Computed values

Crystal	Symmetry	Method	Remark	Enthalpy of mixing ΔH_mix from the P63mc end members ZrS2 and ZrSe2 [meV per atom]
ZrSeS	Cm	DFT (LDA)	doubtful: it includes the strain energy of another functional's geometry	3.529